TiN (Fm3̄m), open step (edge ∥ [112̄]) on the (111) surface (Ti termination), (243) vicinal surface, unreconstructed, single-layer step, terrace 8.9 Å, lowest-energy edge termination in PBEsol at midway chemical potentials, lowest-coordinated atom Ti with 3 neighbours, nonstoichiometric with +1 N per period w.r.t. bulk and terraces | RPBE on rescaled PBEsol geometries (remark: the same calculation in r2SCAN+rVV10 missed its lab check; the unreconstructed terrace may be unstable against steps) | E_step per period (μ halfway between the pure-element limits) -992 meV | step energy per unit length at chemical potentials midway between the pure-element limits -189.3 meV/Å | titanium-rich step-edge formation energy per repeat (μ_Ti at its pure-element value) 542 meV | nitrogen-rich step-edge formation energy per repeat (μ_N at its pure-element value) -2527 meV